InGaZnO4 (amorphous), one Ne atom, at one cell's bottleneck, in a ring of 2 Ga, 2 In, 1 Zn and 5 O atoms, centred 1.46 Å from the nearest atom of the undisturbed glass, closest contact Ne to O 2.22 Å
functional: PBE0-D3(BJ) on r2SCAN+rVV10 geometries
remark: not checked against measurements; a learned potential made the glass; bonds of the glass change; the top is approximate, as no saddle converged
activation energy of permeability (peak of the lowest-barrier path across the glass, gas-phase reference): 2.59 eV
migration barrier from the lowest-energy site to the highest saddle point on the most favorable path through the glass: 2.11 eV

freestanding HfO2 membrane with (001) faces and 6 cation layers, derived from the tetragonal P42/nmc polymorph, Miller indices refer to a 3.6 × 3.6 × 5.2 Å cell, 1 O per 25 Å² cell on each surface replaced by 2 Cl each
functional: r2SCAN+rVV10
remark: not checked against measurements; it may have no barrier to the lower form; only metastable
mean surface M–(μ_2-Cl) bond distance: 2.61 angstrom
⟨q_Bader⟩ of surface Cl_2c: -0.64 e
mean surface M–(μ_2-O) bond distance: 1.88 angstrom
⟨q_Bader⟩ of surface O_2c: -1.13 e
mean surface M–(μ_4-O) bond distance: 2.19 angstrom
⟨q_Bader⟩ of surface O_4c: -1.35 e

a-InGaZnO (In:Ga:Zn = 2:1:2), O atom (bonded to 2 In and 2 Ga; 2.72 Å from the defect) at an O vacancy with one H 3.2 Å away (charge -1; as H on metal; the missing O was bonded to 1 In, 1 Ga and 2 Zn; the metals nearest to the vacant site are Ga at 1.5 Å, In at 1.9 Å, Zn at 2.2 Å, In at 3.0 Å and In at 3.6 Å)
functional: r2SCAN meta-GGA
remark: not checked against measurements; a learned potential made the glass; metals trap two of the electrons, and in HSE06 such forms are almost never as stable as charge +1; without the cell's charged background, about 0.2 eV higher per unit of positive charge; with the core hole its sign may differ
initial-state O 1s core-level binding energy shift relative to the O average in the defect-free film: 0.13 eV
initial-state O 1s core-level binding energy shift relative to the same atom in the defect-free structure: 0.04 eV

rutile TiO2, nickel incorporated on the titanium sublattice (Ni_Ti), spin magnetic moments of 2 and 1 μB in charge states +2 and +1, respectively
functional: HISS
remark: the same atoms are lower as another defect; the spin is unsure; one charge is never the lowest (negative U); depends on the cell's size; such values missed their lab check
emission bandwidth at 0 K for electron capture by a center of charge +2: 0.51 eV

threefold-coordinated Si (three Si neighbours) with added SH, close to the interface of Al2O3 on Si(001), 0.9 Å below the upper Al2O3/Si(001) interface (interface 1), in the Si
functional: HISS
remark: one site in one model; shallow levels aren't counted; a lower structure may be missing; the passivant also bonds to other atoms
equilibrium charge state for any Fermi level position in the Si gap: 0.00 e

SH/H-terminated Ge(100)-(2×1) (one of each per dimer, all SH on one side of the row), etch step (*Ge)2(*GeH)Ge(SH) + HBr(g) → (*Ge)2(*GeH)GeBr + H2S(g) (HBr replacing SH), at the Ge (initially S 2.27 Å, Ge 2.45/2.46/2.51 Å) where the 2.27 Å bond breaks, 1.28 nm² cell area
functional: HSE06-D3(BJ)//r2SCAN+rVV10 with a ωB97M-V cluster correction
remark: not checked against measurements
pre-reaction adsorption energy (negative = favorable): -0.31 eV
relative energy of the separated products (separated reactants = 0): -0.40 eV
reaction energy before product desorption (relative to isolated reactants): -0.63 eV
energy required to desorb the volatile reaction product: 0.23 eV

the reaction cyclo[C(CH3)N(CH3)SiH2N(CH3)]* → cyclo[C(CH3)N(CH3)SiHN(CH3)]* + H* on Ni/Si-terminated NiSi(010) (axes b < a < c)
functional: rev-vdW-DF2
remark: not checked against measurements
reaction energy with each species adsorbed separately: -0.31 eV

α-cristobalite SiO2(101) with 4.9 single silanols per nm², band of the Si-O stretch of OH bonded to Si (mixed with the bend of OH bonded to Si; motion of the slab's own bonds; the 3rd highest in wavenumber of 3 such; one mode per cell) at the reacting site after the step O-H* + SiPh(OMe)3 → O-SiPh(OMe)2* + MeOH, 1.6 nm² cell
functional: DFT (PBEsol)
remark: such values missed their lab check in r2SCAN+rVV10; another conformer than in r2SCAN+rVV10; the product may have lower forms
harmonic frequency: 892 cm⁻¹